quartz (silicon(IV) oxide) [P3221, #154], complex formed by a Ge atom occupying a Si lattice site and an Al atom occupying a Si lattice site, charge 0, spin 1/2, about C1 symmetry, nucleus: O with 1 Si at 1.62 Å and 1 Ge at 1.71 Å, 2.82 Å from the atom with the most spin | HSE06 (remark: HSE06, which gave the structure, may spread the hole too far) | smallest-magnitude principal value of the ¹⁷O hyperfine tensor: 7.13 MHz | ¹⁷O A-tensor eigenvalue of intermediate magnitude: 7.35 MHz | largest-magnitude principal value of the ¹⁷O hyperfine tensor: -11.5 MHz | core contribution to the ¹⁷O Fermi contact term: 5.01 MHz
monoclinic hafnium dioxide [P21/c, #14], complex formed by a Hf monovacancy and a Si atom occupying a Hf lattice site, charge -3, spin 1/2, about C1 symmetry, nucleus: O with 4 Hf at 2.13 to 2.24 Å, 2.75 Å from the atom with the most spin | HSE06 | smallest-magnitude principal value of the ¹⁷O hyperfine tensor: -0.64 MHz | ¹⁷O A-tensor eigenvalue of intermediate magnitude: -0.69 MHz | largest-magnitude principal value of the ¹⁷O hyperfine tensor: -9.86 MHz | core contribution to the ¹⁷O Fermi contact term: 2.23 MHz
disilicon dinitride oxide (Si2N2O) [Cmc21, #36], complex formed by a N monovacancy and a C atom occupying a N lattice site, charge +3, spin 1/2, about C1 symmetry, nucleus: O with 2 Si at 1.62 to 1.63 Å, 2.79 Å from the atom with the most spin | HSE06 | smallest-magnitude principal value of the ¹⁷O hyperfine tensor: -1.11 MHz | ¹⁷O A-tensor eigenvalue of intermediate magnitude: -1.14 MHz | largest-magnitude principal value of the ¹⁷O hyperfine tensor: -14.3 MHz | core contribution to the ¹⁷O Fermi contact term: 3.39 MHz
HfZrO4 [Pc], Al on Hf's site, polar orthorhombic phase, Hf and Zr in alternate (001) planes, charge 0, spin 1/2, about C1 symmetry, nucleus: O with 1 Al at 1.97 Å, 1 Zr at 2.40 Å and 1 Hf at 2.44 Å, with the most spin | HSE06 (remark: a lower, rearranged state exists) | smallest-magnitude principal value of the ¹⁷O hyperfine tensor: 73.4 MHz | ¹⁷O A-tensor eigenvalue of intermediate magnitude: 73.6 MHz | largest-magnitude principal value of the ¹⁷O hyperfine tensor: -297 MHz | core contribution to the ¹⁷O Fermi contact term: 106 MHz
sapphire (aluminium oxide), complex formed by an O self-interstitial and a H interstitial defect, charge 0, spin 1/2, about C1 symmetry, nucleus: O with 4 Al at 1.84 to 2.00 Å, 2.18 Å from the atom with the most spin | HSE06 (remark: this charge is never the stable one) | smallest-magnitude principal value of the ¹⁷O hyperfine tensor: -19.4 MHz | ¹⁷O A-tensor eigenvalue of intermediate magnitude: -19.4 MHz | largest-magnitude principal value of the ¹⁷O hyperfine tensor: -44.1 MHz | core contribution to the ¹⁷O Fermi contact term: 6.18 MHz
magnesium monoxide (MgO), complex formed by a H interstitial defect and a Mg monovacancy, charge 0, spin 1/2, about C4v symmetry, nucleus: O with 5 Mg at 2.14 to 2.23 Å, with the most spin | HSE06 (remark: HSE06, which gave the structure, may spread the hole too far) | smallest-magnitude principal value of the ¹⁷O hyperfine tensor: 69.4 MHz | ¹⁷O A-tensor eigenvalue of intermediate magnitude: 69.4 MHz | largest-magnitude principal value of the ¹⁷O hyperfine tensor: -277 MHz | core contribution to the ¹⁷O Fermi contact term: 96.9 MHz
monoclinic zirconium oxide [P21/c, #14], Sb atom occupying a Zr lattice site, charge 0, spin 1/2, about C1 symmetry, nucleus: O with 1 Sb at 2.04 Å and 2 Zr at 2.09 to 2.17 Å, 2.04 Å from the atom with the most spin | HSE06 (remark: this charge is never the stable one) | smallest-magnitude principal value of the ¹⁷O hyperfine tensor: -51.7 MHz | ¹⁷O A-tensor eigenvalue of intermediate magnitude: -52.3 MHz | largest-magnitude principal value of the ¹⁷O hyperfine tensor: -96.0 MHz | core contribution to the ¹⁷O Fermi contact term: 11.3 MHz
β-gallia [C2/m, #12], Mg atom occupying a Ga lattice site, charge +1, spin 1, on the Ga site with 6 O at a mean 2.00 Å, about C1 symmetry, nucleus: O with 3 Ga at 1.90 to 2.05 Å, 4.64 Å from the atom with the most spin | HSE06 | smallest-magnitude principal value of the ¹⁷O hyperfine tensor: -3.17 MHz | ¹⁷O A-tensor eigenvalue of intermediate magnitude: -3.26 MHz | largest-magnitude principal value of the ¹⁷O hyperfine tensor: -99.5 MHz | core contribution to the ¹⁷O Fermi contact term: 27.6 MHz
bixbyite indium sesquioxide, Ga atom occupying an In lattice site, charge +1, spin 1/2, on the In site with 6 O at a mean 2.18 Å, about C1 symmetry, nucleus: O with 4 In at 2.12 to 2.32 Å, 2.69 Å from the atom with the most spin | HSE06 | smallest-magnitude principal value of the ¹⁷O hyperfine tensor: 6.08 MHz | ¹⁷O A-tensor eigenvalue of intermediate magnitude: 6.50 MHz | largest-magnitude principal value of the ¹⁷O hyperfine tensor: -58.4 MHz | core contribution to the ¹⁷O Fermi contact term: 18.8 MHz
zircon-type hafnium(IV) silicate, Hf monovacancy, charge +2, spin 1, about C2 symmetry, nucleus: O with 1 Si at 1.63 Å and 2 Hf at 2.12 to 2.33 Å, 2.65 Å from the atom with the most spin, mean of 2 alike | HSE06 (remark: the state is in doubt) | smallest-magnitude principal value of the ¹⁷O hyperfine tensor: -0.21 MHz | ¹⁷O A-tensor eigenvalue of intermediate magnitude: -0.82 MHz | largest-magnitude principal value of the ¹⁷O hyperfine tensor: -12.8 MHz | core contribution to the ¹⁷O Fermi contact term: 3.36 MHz
zinc monoxide (ZnO), Zn monovacancy, charge +1, spin 3/2, about C3v symmetry, nucleus: O with 3 Zn at 2.00 to 2.01 Å, with the most spin, mean of 3 alike | HSE06 | smallest-magnitude principal value of the ¹⁷O hyperfine tensor: 23.5 MHz | ¹⁷O A-tensor eigenvalue of intermediate magnitude: 23.5 MHz | largest-magnitude principal value of the ¹⁷O hyperfine tensor: -100 MHz | core contribution to the ¹⁷O Fermi contact term: 35.6 MHz